* amorphous ZnSnO3, reaction Zn-O + H2 → Zn-H + H-O of one molecule with one Zn-O bond, at one 2.07 Å bond picked for a low transition state, with the attacked Zn bonded to 4 O, and the leaving O to 3 Zn and 1 Sn at angles of 97°, 111° and 125° to the bond, at the transition state: r2SCAN+rVV10 (remark: a learned potential made the glass; reducing the cations instead may be far more favourable) Bader atomic charge Q of the attacked zinc centre 1.27 e, leaving O Bader charge -1.21 e, Bader charge of the molecule-derived attacking H -0.33 e, Bader effective charge of the H atom that undergoes transfer 0.34 e